With r²SCAN on HSE06 geometries, we obtain for Ga on In's site next to Ga on In's site in bixbyite In2O3 in Ia-3 (charge +1, spin 1/2, on the In site with 6 O at a mean 2.18 Å and the In site with 6 O at a mean 2.19 Å, about C1 symmetry, nucleus: O with 1 Ga at 2.08 Å and 2 In at 2.19 to 2.31 Å, with the most spin) an eQV_zz/h at the ¹⁷O nucleus of -11.0 MHz and a net unpaired spin inside the atomic Voronoi polyhedron of 0.737 electrons. With rev-vdW-DF2 + harmonic transition-state theory, we obtain for outward oxygen transport at the (10-10)-oriented ruthenium surface (weakest-bound O_ads of 10 per cell (14.4 atoms nm⁻²), starting 2.15–4.3 Å below the surface and ending in the first 2.15 Å below it, both at minimum-energy sites, coadsorbates staying on the surface) (remark: not checked against measurements) a log₁₀[k(200 °C)/s⁻¹] of -0.9, a log₁₀[k(300 °C)/s⁻¹] of 1.5 and a log₁₀[k(400 °C)/s⁻¹] of 3.3. With DFT (r2SCAN), we obtain for titanium in place of an tantalum atom in amorphous Ta40W35Si25 (averaged over sites) (remark: a learned potential made the glass) a Bader charge on the Ti atom of 1.23 e, a Bader region volume of the Ti atom of 10.1 Å³, a Ti magnetic moment of 0 Bohr magnetons and a d_NN of Ti of 2.50 Å. Calculations on S diffusion along the coincidence interface of Ir(111) with two sheets of graphene (13:16 interface supercell, layers twisted by 13.9°, graphene lattice strained -0.5% and -0.5%) with RPBE+D4 (remark: the same calculation in r2SCAN missed its lab check; an idealized interface) yield a ΔE_sub of S relative to the most stable S state there of 1.28 eV and an energy of interstitial or interstitialcy S above the most favourable S configuration there of 0.00 eV. Calculations on a single H adatom on Au(100) with transition-state theory on RPBE with r²SCAN+rVV10's prefactor (remark: the same calculation in r2SCAN+rVV10 missed its lab check on barriers) yield a site-to-site jump frequency per path along the easiest direction at 25 °C of 3.5e+09 s⁻¹, a site-to-site jump frequency per path along the easiest direction at 100 °C of 1.9e+10 s⁻¹, a site-to-site jump frequency per path along the easiest direction at 250 °C of 1.4e+11 s⁻¹ and a site-to-site jump frequency per path along the easiest direction at 400 °C of 4.5e+11 s⁻¹. With DFT (r2SCAN), we obtain for a missing selenium atom in the selenium-terminated core of the 30° Shockley partial in zinc selenide in F-43m (1/6⟨112⟩ Burgers vector, ⟨110⟩ line direction, (111) glide plane, lowest-energy core among those tried, defects 16.0 Å apart along the line) (remark: not checked against measurements; includes the potential of a charged line, which depends on the cell) a charge transition level ε(+2/0) at the dislocation core, relative to the bulk VBM of 1.47 eV. With DFT (r2SCAN), we obtain for an extra Nb atom in amorphous W2C (relaxed from the largest voids, mean over sites) (remark: this method missed its lab check; a learned potential made the glass; some hops end in hardly any well; an estimate, as the glass settled further at some sites; single hops understate the barrier to diffusion) a solution energy at the saddle point of the lowest-barrier hop, relative to bulk Nb of 2.96 eV. Calculations on the oxidative reaction of H2O2 with the Si–H bond of the silicon model cluster SiH(SiH3)2–H in aqueous medium (concerted oxidation pathway, an alternative to the lowest one located, 6 additional explicit waters, etchant concentration 1 mol/L) with r²SCAN-D4/SMD//B3LYP-D4 (remark: this method missed its lab check) yield a Δ‡G at 25 °C (greatest increase from the reactants or any preceding local minimum) of 99.4 kJ mol⁻¹. Calculations on one impact of a neutral 25 eV Ar atom on β-Si3N4(0001) surface with 6.0 OH/nm² and 6.0 NH/nm² (perpendicular incidence, aimed 0.1 Å off the highest Si atom, path 0.96 Å from O (1.2 Å above the top) and 1.84 Å from H (1.1 Å above the top), substrate at 0 K, depths from the host's highest atom, positive downward, negative above) with r²SCAN molecular dynamics (remark: the total energy wasn't well conserved; one trajectory, not a mean) yield a potential energy change at 1.2 fs of -0.01 eV, a potential energy change at 7.1 fs of 0.14 eV, a potential energy change at 13 fs of 1.43 eV, a potential energy change at 19.1 fs of 5.57 eV, a potential energy change at 20.3 fs of 6.16 eV and a potential energy change at 27.1 fs of 6.08 eV. Calculations on Pca2₁ HfO2 with 6.25% Sn on the cation sites ((111) layer under equibiaxial strain of 0%, one Hf30Sn2O64 special quasi-random cell, domain-wall-free switching through Pbcm with oxygen displaced across the cation layers) with DFT (LDA) (remark: the same calculation in r2SCAN+rVV10 missed its lab check; real films switch at far lower fields) yield an intrinsic switching field from the maximum slope of the energy path, forward of 18.0 MV/cm and an E_c,int from the path's maximum slope, backward direction of 18.6 MV/cm. With PBEsol on rescaled r²SCAN geometries, we obtain for an added oxygen atom in amorphous Pd80Si20 (in one cell, at the highest saddle of the easiest endless path, with nearby atoms Pd 2.13, Pd 2.15, Pd 2.24, Pd 2.24, Pd 2.61, Pd 2.64 Å away, without zero-point energy) (remark: not checked against measurements; for H in metallic glasses such barriers are mostly above the measured ones; a learned potential made the glass) an activation energy for permeation per atom relative to triplet O2 gas of 0.66 eV and an activation energy for diffusion of 1.28 eV. With rev-vdW-DF2, we obtain for the band of the antisymmetric Hf-O stretch of O bonded to two Hf (mixed with the antisymmetric Hf-O stretch of OH bonded to two Hf; one mode per cell) at the reacting site after the step O-H* + O-HfCl3* → (O)2HfCl2* + HCl (earlier: HfCl4 binds at O-H and loses Cl as HCl) on a-HfO2 surface at a coverage of 6.7 OH/nm² (supercell cross-section 1.2 nm²) (remark: not checked against measurements; one small patch, and a learned potential made the glass; the product may have lower forms) a surface-normal component of the infrared intensity per cell of 2.8 km/mol. With ωB97M-V//ωB97X-D3(BJ), we obtain for the ligand exchange Rh(acac)(COD) + BCl3 → Rh(COD)Cl + BCl2OC(CH3)(CHC(CH3)(O)) in the gas phase (acac: acetylacetonate, cod: 1,5-cyclooctadiene) (remark: not checked against measurements) an enthalpy of reaction at 298 K of -45.0 kJ mol⁻¹, a molar Gibbs energy change on reaction at 100 °C and a pressure of 1 bar of -52.0 kJ mol⁻¹, a molar Gibbs energy change on reaction at 200 °C and a pressure of 1 bar of -54.0 kJ mol⁻¹, a molar Gibbs energy change on reaction at 300 °C and a pressure of 1 bar of -56.1 kJ mol⁻¹ and a molar Gibbs energy change on reaction at 400 °C and a pressure of 1 bar of -58.1 kJ mol⁻¹. Calculations on Rh(C2H4)2(2,4-pentanedionate) adsorbed on Rh(111) with a precoverage of 7.6 CO per nm² (1.57 nm² cell, acac: acetylacetonate) with optB88-vdW//rev-vdW-DF2 (remark: the same calculation in rev-vdW-DF2 missed its lab check on clean surfaces; it may split as it lands) yield a change in E_ads with respect to the pristine surface (positive = less strongly bound) of 0.63 eV. With ωB97X-D3(BJ), we obtain for NiCl2 + SiF2 → Ni(SiClF2)Cl (insertion, gas phase) (remark: the bond is only partly broken in the product) a q_Hirshfeld(Ni) in the product of 0.07 e and a q_Hirshfeld(Si) in the product of 0.50 e. With hybrid DFT (HSE06), we obtain for wurtzite GaN with Fe on 16.7% of the cation sites (stress-free, one quasi-random Ga40Fe8N48 cell, single domain) (remark: not checked against measurements; an electronic state is unsure) a stiffness matrix element C11 of 346 GPa, a stiffness matrix element C12 of 137 GPa, a stiffness matrix element C13 of 107 GPa, a stiffness matrix element C33 of 372 GPa and a stiffness matrix element C44 of 92 GPa. With LAK on r²SCAN geometries, we obtain for an In atom (bonded to 5 O; to 6 O without the defect; 2.39 Å from the defect) at an O vacancy (charge 0; the missing O was bonded to 2 In and 1 Ga; nearest metals Ga at 1.5 Å, In at 1.9 Å, In at 2.4 Å, In at 3.2 Å and Ga at 3.3 Å) in non-crystalline In-Ga oxide of metal composition In:Ga = 2:1 (remark: such values missed their lab check, which had only other elements; a learned potential made the glass) an indium-115 quadrupolar coupling C_Q of 157 MHz. With hybrid DFT (HSE06), we obtain for a Rh_Ga center in hexagonal gallium nitride (charge -1, spin 3/2, about C3v symmetry, nucleus: Ga with 4 N at 1.95 Å, 5.19 Å from the atom with the most spin) a ⁶⁹Ga quadrupole coupling constant of -0.43 MHz, a net unpaired spin inside the atomic Voronoi polyhedron of 0.002 electrons, an atomic s spin population ρ_s (PAW sphere) of 0.001 electrons and a PAW-sphere p spin population of the atom of 0.002 electrons. Calculations on a 6-atom Mn cluster on Ti(0001) (lowest form found, unreacted with the surface) with r²SCAN+rVV10 (remark: this method missed its lab check; the slab's magnetism may be an artefact; a cluster changed between flat and heaped in this method; its magnetic state differs between methods) yield an E_b/n relative to isolated adatoms (positive = attractive) of 0.19 eV and an E_b/n relative to isolated gas-phase atoms (positive = bound) of 3.27 eV. Calculations on As_Si-S_O in quartz (silica) in P3221 (ground-state structure at each charge state q) with hybrid DFT (HSE06) (remark: not checked against measurements) yield a relaxation volume of the defect with charge -1, electron chemical potential at the VBM of 31.9 Å³, a relaxation volume in charge state -1 with the Fermi level at the conduction band minimum of 15.0 Å³, a biaxial strain coefficient of the formation energy ((001) plane, tensile strain positive) in charge state -1, Fermi energy at the valence-band maximum of -132 meV/%, a strain sensitivity of the defect formation energy under [100] uniaxial tensile stress, signed minimum over orientations (q = -1, Fermi level at VBM) of -103 meV/% and a strain coefficient of the formation energy (tension positive) for uniaxial loading along [100] with free lateral relaxation, most positive over orientations, charge -1, Fermi level at E_V of -18 meV/%. With harmonic transition-state theory on rev-vdW-DF2, we obtain for Si3H8* → SiH3SiH2SiH2* + H* on I-precovered, Si-terminated NbSi2(10-12) (5.2 I/nm²) (cell cross-section 1.53 nm^2) (remark: this method missed its lab check on clean surfaces' barriers; the surface itself rearranges; the layer rearranges into a higher form than its reference, and a lower one may exist; any barrier to entering the layer is left out; no saddle, as the path falls straight to the products) a log10 of the reactive sticking coefficient at 300 °C, neglecting site blocking by the layer of -1.4. With rev-vdW-DF2, we obtain for the reaction CH2CHCH* → C2H2* + CH2* on Al-terminated Ni2Al3(10-11) a C–C separation in the transition state of the bond undergoing scission of 2.06 Å, a modulus of the imaginary harmonic frequency of the transition structure on a rigid slab of 345 cm-1, a net QTAIM charge on the adsorbate in the transition state of -3.05 e and a ZPE(TS) − ZPE(reactant state) of -0.12 eV. Calculations on lithium tantalate in R3c (LiNbO3-type phase, biaxial tension in (11-20), ε_xx = ε_yy, σ_zz = 0, z normal to the plane) with DFT (r2SCAN) (remark: past the first instability in r2SCAN) yield a volumetric strain under a biaxial strain of 16.5% of 24.3 %, a volumetric strain under a biaxial strain of 17% of 24.9 % and a volumetric strain under a biaxial strain of 18% of 26.1 %. Calculations on the gas-phase dissociative ionization e⁻ + Fe(C6H6)(C4H6) → Fe(C6H6)⁺ + 1,3-C4H6 + 2 e⁻ (ligand: butadiene) with ωB97M-V//ωB97X-D3(BJ) (remark: not checked against measurements; a structure keeps a stray imaginary mode) yield a thermodynamic threshold energy at 0 K of 7.53 eV.